Formula & Symmetry & Case & Functional & Remark & Result \\
\hline
NaCuSe & No. 129 & - & DFT-PBE & doubtful: the gap is so narrow that the bands may be crossed or inverted & calculated smallest valence-to-conduction band gap at the same k-point 0.104 eV \\
In2Al2AsP2Sb & Pm & - & DFT-PBEsol & - & orientationally averaged effective hole mass (harmonic average) 0.139 mₑ; Voigt–Reuss–Hill shear modulus 31.63 GPa; isotropic Young's modulus in the Voigt–Reuss–Hill (VRH) scheme 81.37 GPa; highest Gamma-point phonon wavenumber of the calculated cell 401.1 1/cm; mixing enthalpy with respect to Amm2 In2Al2P3Sb and Amm2 In2Al2As3Sb 4.803 meV atom⁻¹; VRH Poisson's ratio 0.286 \\
Mg3B2O6 & Pnnm & - & MACE-MPA-0 (machine-learned potential) & - & heat of formation -2.80 eV/atom \\
In2AlPAs2 & No. 44 & - & DFT-PBEsol & - & heat of formation -0.28 eV/atom \\
Fe8S4TeSe3 & - & isolated sheet & DFT-PBEsol & - & mean nearest-neighbor separation 2.190 Å; vertical distance between the top and bottom atoms 2.799 Å; lattice parameter along the a axis 7.229 Å; mean interatomic distance between selenium and its 4 nearest neighbouring atoms 2.291 Å; mean interatomic distance between tellurium and its 4 nearest neighbouring atoms 2.456 Å \\
Ba2ScTaO6 & No. 123 & neutral barium vacancy defect, 30-atom simulation cell, with respect to the elemental phases & DFT (r2SCAN) & - & E_form 9.14 eV \\
2H-WSSe & - & isolated sheet, 1-layer slab & hybrid DFT (HSE06) & doubtful & EA 3.07 eV \\
CoNi3Si8 & No. 221 & - & DFT-PBE & - & electronic density of states near the Fermi level (within about 0.4 eV) 0.194 states/eV per atom \\
Ti3AlC & No. 166 & - & DFT-PBEsol & - & electronic density of states near the Fermi level (within about 0.4 eV) 0.643 states/eV per atom \\
Pb6SeS2Te3 & No. 8 & - & DFT (r2SCAN) & - & heat of formation -0.57 eV/atom \\
CoPtNi2Si4 & No. 6 & - & DFT (r2SCAN) & - & cell volume per atom 12.6 A^3/atom \\
Pb5SeTe4 & R-3m & - & DFT-PBEsol & - & lowest optical phonon frequency at Γ (imaginary shown as negative) 31.64 1/cm \\